{"compound": "a-InGaZnO4 model prepared by cooling at 3 K/ps", "system": "In atom (bonded to 6 O at 2.10 to 2.26 Å), quenched sample no. 7, free of defects", "method": "r2SCAN with semicore states", "remark": "such values missed their lab check, which had only other elements; a learned potential made the glass", "¹¹⁵In quadrupolar coupling constant C_Q [MHz]": 215}